Computed values

ωB97M-V//r2SCAN+rVV10 predicts that HCl on hydroxylated m-ZrO₂(1̄11) (2.3 terminal OH, 2.3 bridging OH, 2.3 H₂O per nm²) (coverage 0.75 per nm², reacted: split into Cl (on Zr) and H (on O), 1 Cl-H bond opened) (remark: not checked against measurements; other products may be lower) has a reactive adsorption energy from the gas (negative if exothermic) of -1.75 eV.
PBE0-D3(BJ)//ωB97X-D3(BJ) gives the gas-phase dissociative electron attachment e⁻ + SiCl2(C2H4) → SiCl(C2H4)⁻ + Cl (remark: not checked against measurements) a thermodynamic energy threshold E_thr at 0 K of 2.32 eV.
rev-vdW-DF2 predicts that an ordered monolayer of the sulfonic acid C18H38O3S (R-SO3H → RSO3* + H*, R = octadecyl, H* on a surface anion) on bare monoclinic HfO2(-111) (4.58 molecules per nm², 2 per cell) (remark: this kind of calculation missed its lab check; such tilts were far too large) has an average tilt of the tails away from the perpendicular to the surface of 40.5 deg.
r2SCAN+rVV10 gives the reaction O-H* + SiCl4 → O-SiCl3* + HCl (first ligand exchange) on amorphous InGaZnO₄ surface with 6.9 OH groups per square nanometer (lateral cell size 1.16 nm²) (remark: one patch of a glass that a learned potential made) a length of the newly formed Si–O bond in the product of 1.58 Å.